{"formula": "orthorhombic Rb₄ZnBeO₄", "sg": "#23", "xc": "HSE06", "volume [Å³ per atom]": 18.1}